formula	space group	case	functional	remark	result
bilayer of a-HfO2 on top of a-SiO2	-	mean line of the regular O atoms inside the amorphous SiO2 in a stack	HSE06 ΔSCF	one small model of the interface; includes this model's interface dipole	O 1s binding energy shift relative to the average inside the amorphous HfO2 1.75 eV
NBN adsorbed on the Mo(321) surface	-	-	RPBE//rev-vdW-DF2	the same calculation in rev-vdW-DF2 missed its lab check	ΔE_form with NH3, BH3 and H2 gases as the energy reference -2.56 eV
a-Si3N4 with 4.3 NH2/nm² and 4.3 NH/nm²	-	Mo(CO)6 adsorbed on a full inhibitor layer of pivalic acid (bound by tBuCOOH + NH2* → C5H9O2* + NH3; 3.4 per nm²), less one molecule per cell,, supercell area 1.16 nm², p_gas = 10 Pa	transition-state theory on HSE06-D3(BJ)//r²SCAN+rVV10	not checked against measurements; one patch of a glass that a learned potential made; the slab has a lower form; with estimated vibrations	log₁₀ of the equilibrium fractional surface coverage of the undissociated molecule at 250 °C, reactions excluded -7.0
isolated system of one neutral cobalt atom and one neutral tin atom	-	lowest state found, a positive value means Sn is the positive end of the dipole	scalar-relativistic r²SCAN	-	dipole moment at a separation of 2.2 Å -0.81 D
rutile TiO2 with 1 Al for Ti and 1 Ta for Ti in 8 formula units	-	lowest arrangement found, stress-free, space group Cm, the ideal rutile cell's axes a ≤ b, single domain at 0 K and fixed strain	r²SCAN+rVV10 with PBEsol's Born charges and ε∞	this method missed its lab check; the cell is polar, so this may be a frozen ferroelectric's response; undoped rutile TiO2 comes out much too soft	b-axis relative permittivity between −1 and +1 MV/cm 115; field-induced polarization at 1 MV/cm along the b axis, for the stiffer field polarity 10.12 μC cm⁻²; ESD at 1 MV/cm along b (stiffer bias polarity) 5.05 J/cm³; induced polarization along b at 1 MV/cm for the field polarity with the larger response 10.15 μC cm⁻²; volumetric capacitive energy density at 1 MV cm⁻¹ along b, for the field sign giving the larger induced polarization 5.09 J/cm³
an isolated pair of neutral Ar and Xe atoms	-	lowest electronic state found, head-on collision, by centre-of-mass energy	scalar-relativistic LDA	the same calculation in r2SCAN missed its lab check on noble gases' repulsion below 80 eV	r_min(E = 1 eV) 2.619 angstrom; r_min(E = 3 eV) 2.308 angstrom; r_min(E = 10 eV) 1.923 angstrom; r_min(E = 30 eV) 1.544 angstrom; r_min(E = 100 eV) 1.177 angstrom; r_min(E = 300 eV) 0.868 angstrom
Sn at the coincidence interface of Cu(111) with N-terminated wurtzite AlN(000-1)	-	substituting on the most compressed Cu site, one solute atom per 0.72 nm², matched at 13:9 surface cells, rotated by 13.9°, AlN strained by -2.2% and -2.2%	r2SCAN	not checked against measurements; an idealized interface, with no sites tried inside the AlN	segregation energy ΔE_seg from a bulk Cu substitutional site (negative if bound) -0.84 eV
isolated system of one neutral argon atom and one neutral cesium atom	-	lowest-energy state found, with respect to the isolated atoms	scalar-relativistic CCSD(T)	not checked against measurements	potential energy of interaction with the atoms 1.5 Å apart 37.18 eV; potential energy of interaction with the atoms 1.6 Å apart 27.53 eV; potential energy of interaction with the atoms 1.8 Å apart 15.17 eV; potential energy of interaction with the atoms 2 Å apart 8.284 eV; potential energy of interaction with the atoms 2.2 Å apart 4.436 eV; potential energy of interaction with the atoms 2.4 Å apart 2.326 eV
a-InGaZnO4 model prepared by cooling at 3 K/ps	-	In atom (bonded to 6 O at 2.07 to 2.29 Å), defect-free, melt-quenched sample 3	r2SCAN	such values missed their lab check, which had only other elements; a learned potential made the glass	QCC C_Q for In-115 200 MHz; EFG asymmetry parameter η 0.32
amorphous SiO2	-	reaction Si-O + H2S → Si-SH + H-O of one molecule with one Si-O bond, at one 1.64 Å bond picked for a low product, with the attacked Si bonded to 4 O, and the leaving O to 2 Si at an angle of 128° to the bond	transition-state theory on r²SCAN+rVV10	not checked against measurements; a learned potential made the glass; may be several orders of magnitude too high; no tunnelling or back reaction	log10 of the reaction rate constant k in s⁻¹ at 25 °C, starting from the molecular precursor state beside the bond -11.4; log10 per-bond rate (s⁻¹, equilibrated with 1 bar of gas, 25 °C) -13.1
bare W(110) slab	-	reaction [C5H4N]* + HfI4 → I* + [C5H4N]HfI3* at a full inhibitor layer of pyridine (bound by pyridine → C5H4N* + ½ H2; 4.7 per nm²), less one molecule per cell,, surface cell area 1.48 nm²	r²SCAN+rVV10	not checked against measurements	energy of the adsorbed products relative to the separated reactants -1.92 eV
Si(111), with one H on each top Si atom	-	etch step (*Si)GeHF2 + HF(g) → *SiH + GeHF3(g) (HF breaking the last Ge-Si back bond), 1.15 nm² cell	transition-state theory on HSE06-D3(BJ)//r²SCAN+rVV10 with a CCSD(T) cluster correction	r2SCAN+rVV10 missed its lab check on barriers	log10 of the rate of passage through the TS in s⁻¹ per free site from the gas-phase reactant at 1 Torr and 25 °C -28.9; log10 of the rate of passage through the TS in s⁻¹ per free site from the gas-phase reactant at 1 Torr and 250 °C -15.4; log10 of the rate of passage through the TS in s⁻¹ per free site from the gas-phase reactant at 1 Torr and 600 °C -8.2; log10 of the forward rate constant (s⁻¹) at 25 °C, starting from the adsorbed reactant -23.8; log10 of the forward rate constant (s⁻¹) at 250 °C, starting from the adsorbed reactant -8.5; log10 of the forward rate constant (s⁻¹) at 600 °C, starting from the adsorbed reactant -0.4
amorphous InGaZnO_x (In/Ga/Zn molar ratio 4/2/3)	-	O atom (bonded to 4 In; 3.74 Å from the defect) at an O vacancy holding one H (charge -1; as H on metal; the missing O was bonded to 1 In, 1 Ga and 2 Zn; nearest metals In at 1.4 Å, In at 2.1 Å, In at 2.1 Å, Zn at 3.0 Å and Ga at 3.4 Å)	HSE06 on r²SCAN geometries	such values missed their lab check; a learned potential made the glass; metals trap two of the electrons, and in HSE06 such forms are almost never as stable as charge +1	C_Q(¹⁷O) -1.85 MHz
TiBr(ads) → Ti(ads) + Br(ads) on γ-TiAl(110) (Al-terminated)	-	-	r²SCAN+rVV10//rev-vdW-DF2	the same calculation in rev-vdW-DF2 missed its lab check; the energy of spin polarization is rev-vdW-DF2's; the slab's lower magnetic state isn't used	intrinsic activation energy of the surface step, from the adsorbed reactant 1.01 eV
wurtzite-type AlN with beryllium substituted on 16.7% and zirconium on 16.7% of the cation sites	-	relaxed lattice parameters and positions (zero stress), one Al32Be8Zr8N48 SQS, no configurational averaging	r²SCAN+rVV10	-	mean Bader charge on Al atoms 2.49 e; mean Bader charge on Be atoms 1.73 e; mean Bader charge on Zr atoms 2.29 e; mean Bader charge on N atoms -2.33 e
HF attack on a SiH(OH)2-GeH3 cluster representing SiGe with Si–Ge bond rupture in aqueous medium	-	3 additional explicit H₂O, etchant at 1 mol L⁻¹, associative reaction path	ωB97M-V/SMD//B3LYP-D4	this method missed its lab check	Gibbs energy change ΔG for forming the prereaction complex from the separated reactants at 25 °C 18.8 kJ mol⁻¹; free energy of activation from the separated reactants to the first transition state at 25 °C (Si–F bond formation with 2 hydrogen transfers) 52.5 kJ mol⁻¹; Gibbs energy change from the separated reactants to the first intermediate (adduct) at 25 °C 47.8 kJ mol⁻¹; Gibbs free energy change ΔG on going from the separated reactants to the second TS (Si–Ge scission) at 25 °C 53.5 kJ mol⁻¹; ΔG of the second intermediate vs. separated reactants (bond broken, new group bound to the center, 25 °C) 30.2 kJ mol⁻¹; G(product complex) − G(separated reactants) at 25 °C -105.6 kJ mol⁻¹
SiH3SiH2 on the Si-terminated TiSi2(111) slab (Strukturbericht C54, initial Cl adatom density 10.3 per nm²)	-	supercell area of 1.36 nm²	rev-vdW-DF2	the surface itself rearranges; the layer rearranges into a higher form than its reference, and a lower one may exist; the layer has a lower arrangement that the search missed; may include a further rebuilding of the surface	q_Bader(ads) 0.19 e; adsorbate-induced work function change -0.18 eV; wavenumber of the stiffest harmonic adsorbate mode 2175 cm-1
regular Ge-Ge bond near the nitrided GeO2/Ge(001) interface	-	1.1 Å into the Ge from interface 2, total charge 0, reaction: among the atoms of Ge-Ge + HF, a step that breaks Ge-Ge and F-H and forms Ge-H, Ge-H and Ge-F	r2SCAN	one path at one site in one model; not checked against measurements	reaction energy, ΔE 0.56 eV
Ta(CH3)2Cl2* → Ta(CH3)Cl2* + CH3* on Al-terminated Al3Ta(110)	-	-	rev-vdW-DF2	this method puts whole depositions too far uphill	reaction energy relative to isolated adsorbed species, without coadsorbate interactions 0.15 eV
B2 ScCu	#221	-	PBEsol	not checked against measurements	ρ₀λ product (constant mean free path approximation) 9.51 ×10⁻¹⁶ Ω m²
Σ13 (31-40)[0001] symmetric tilt grain boundary in hcp Os	-	-	PBEsol with spin–orbit coupling + Landauer transport	the same calculation in r2SCAN missed its lab check	specific resistance 1.17 fΩ m²; mean electron reflectance 56.4 %; Landauer conductance per unit cross-sectional area 0.4799 ×10¹⁵ S/m²
ferroelectric orthorhombic HfO2	-	Au interstitial, using elemental reference phases for the atomic chemical potentials	r²SCAN with HSE06 band edges	a lower state may be missing; not checked against measurements	formation energy for EF in the middle of the band gap 7.47 eV; most stable charge state with the Fermi level at midgap 1 e
silver cluster (n = 6) on a bare TaC(100) substrate	-	lowest-energy structure found, unreacted with the surface	r²SCAN+rVV10	this method missed its lab check	Eb = [n E_adatom/slab − E_cluster/slab − (n − 1) E_slab]/n 0.69 eV; ΔE for detaching one adatom to infinite separation on the surface 0.92 eV; formation energy per atom with respect to bulk metal 0.66 eV; Eb/n relative to isolated gas-phase atoms (positive = bound) 2.51 eV; energy required to break up into separate 4- and 2-atom clusters on the surface 1.15 eV; energy required to break up into separate 3- and 3-atom clusters on the surface 1.50 eV
amorphous InGaZnO_x (In/Ga/Zn molar ratio 1/3/6)	-	Zn atom (bonded to 5 O; 3.50 Å from the defect) at an O vacancy holding two H (charge 0; as two H on metals; the missing O was bonded to 1 In, 1 Ga and 2 Zn; nearest metals Ga at 1.8 Å, Zn at 1.8 Å, Zn at 2.5 Å, In at 2.9 Å and Zn at 3.5 Å)	LAK on r²SCAN geometries	such values missed their lab check; a learned potential made the glass; includes a lasting rearrangement of the glass	⁶⁷Zn C_Q 13.8 MHz
isolated system of one neutral nitrogen atom and one neutral titanium atom	-	lowest-energy state found, with respect to the isolated atoms	scalar-relativistic MP2	not checked against measurements	potential energy of interaction with the atoms 0.1 Å apart 11200.5 eV; potential energy of interaction with the atoms 0.125 Å apart 7849.3 eV; potential energy of interaction with the atoms 0.15 Å apart 5769.5 eV; potential energy of interaction with the atoms 0.2 Å apart 3368.4 eV; potential energy of interaction with the atoms 0.25 Å apart 2100.7 eV; potential energy of interaction with the atoms 0.3 Å apart 1386.2 eV
thermal ALD of CoSi on Co/Si-terminated CoSi(100) from Co(acac)3, then Si2Cl6, then H2	-	doses: 10 Pa for 2 s then 100 Pa for 10 s then 100 Pa for 10 s, with 5 s purges, acac: acetylacetonate	a mean-field microkinetic model on optB88-vdW//rev-vdW-DF2 (worse than guessing on published processes)	this model missed its lab check; the model has no sink for the precursor's carbon, so any that stays limits growth; some by-products' volatility is assumed; no growth of CoSi, with solid SiC favoured; that may be false, as this functional puts deposition too far uphill; the amount may depend on the film's assumed reach	net growth per cycle of cobalt at a deposition temperature of 200 °C 0.00 atoms/nm²; net growth per cycle of silicon at a deposition temperature of 200 °C 0.00 atoms/nm²
amorphous InGaZnO_x (In/Ga/Zn molar ratio 3/1/1)	-	In atom (bonded to 5 O; 2.06 Å from the defect) at an O vacancy (charge 0; the missing O was bonded to 3 In and 1 Ga; nearest metals In at 2.1 Å, In at 2.1 Å, Ga at 2.2 Å, In at 2.4 Å and In at 2.6 Å)	HSE06 on r²SCAN geometries	such values missed their lab check, which had only other elements; a learned potential made the glass; it may ionize in a larger cell	QCC C_Q for In-115 -218 MHz
B13C2	#166	at the r2SCAN equilibrium geometry	PBEsol + Boltzmann transport with a constant mean free path	the same calculation in r2SCAN missed its lab check	ordinary RH (B ∥ a, B → 0, 295 K) 0.986 ×10⁻¹⁰ m³/C; ordinary weak-field Hall coefficient at 295 K with the field along the c axis (negative for electron-like carriers) 1.66 ×10⁻¹⁰ m³/C; low-field ordinary Hall constant at 295 K, averaged over field directions (positive if hole-like) 1.21 ×10⁻¹⁰ m³/C
gas-phase reaction Al(CH3)3 + cyclo[CH2SiH2CH2SiH2] → Al(CH2SiH2CH2SiH2CH3)(CH3)2	-	second reactant: a molecular model of a carbosilane ring of two Si; surface modeled: a low-k organosilicate	r²SCAN-D4//ωB97X-D3(BJ)	not checked against measurements; the new group bends back onto the metal, which a surface may not allow	enthalpy change of the reaction at 298 K -119.1 kJ mol⁻¹
Pb-doped Σ9 (221)[1-10] symmetric tilt grain boundary of fcc Al	-	one impurity atom per 0.96 nm²	r2SCAN	not checked against measurements	surface segregation energy from a substitutional site in bulk Al, solute at its most stable site on either fracture surface (negative if bound) -2.33 eV
bare Ru(0001) slab	-	reaction Ru(tmm)(CO)3 → Ru(tmm)(CO)2* + CO* (Ru(tmm)(CO)3 = tricarbonyl(trimethylenemethane)ruthenium) at a full inhibitor layer of 1-hexyne (bound by BuCCH → C6H9* + ½ H2; 6.3 per nm²), surface cell area 1.57 nm²	r²SCAN+rVV10	not checked against measurements; from a constrained structure, not a true saddle	ΔETS (vs. separated reactants) 7.63 eV; transition-state energy relative to the adsorbed state 8.01 eV; change in transition-state energy due to the inhibitor (inhibited − uninhibited, most favorable site on each) 11.57 eV
second transition state in the aqueous cleavage of the Si-N bond of Si(NH2)3-N(SiH3)2 (a cluster model of silicon nitride) by water	-	3 further explicit waters, in pure water, associative path; at this point: H transfer	ωB97M-V/SMD//B3LYP-D4	-	Si–N(leaving group) Wiberg bond index 0.44; IAO charge on the central Si atom 1.71 e; IAO atomic charge on the departing N atom -1.16 e